Simulation summary

HSEsol gives TiAu$_{4}$ in I4/m, no. 87 (biaxial ε$_{∥}$ = +2%, (001) plane) a calculated E$_{gap}$ of 0.0 eV.
HSEsol gives Ta$_{2}$W$_{6}$NbCo in Amm2, no. 38 a net spin moment of 0.2 Bohr magnetons per atom.
AM05 predicts that MgPb$_{3}$Sn$_{2}$S$_{6}$ in P3m1, no. 156 has a calculated E$_{gap}$ of 0.0 eV.
SevenNet-l3i5 (machine-learned potential) gives HfZrCSi in R3m, no. 160 an elastic stiffness coefficient c$_{44}$ of 90.14 GPa, a ν$_{H}$ of 0.284, a polycrystalline longitudinal sound velocity of 5.764 km/s, a S-wave velocity of the polycrystalline material of 3.167 km/s and a Debye temperature from elastic constants of 416.9 K.